DFT results

## gaseous HfF4(OH2)
PBE0-D3(BJ) results
dipole moment: 4.74 D
HOMO energy: -11.07 eV
calculated HOMO-LUMO gap: 9.96 eV
zero-point energy: 86.8 kJ/mol
standard entropy at 298 K: 398 J/(mol K)
harmonic wavenumber of the strongest infrared band: 394 cm-1

## the fourth transition state in the aqueous oxidation of the Ge-Si bond of Ge(SiH3)(OH)2-SiH3 (a cluster model of SiGe) by HO2⁻, 3 further explicit waters, etchant at 1 mol/L, multistep oxidation; at this point: Ge-O forms and O-O breaks
B3LYP-D4/C-PCM results
Ge-Si distance (bond to the leaving group): 3.015 Å
magnitude of the imaginary frequency: 221 cm-1
Ge-O distance (forming bond): 2.574 Å
angle between the forming bond and the bond to the leaving group: 34 degrees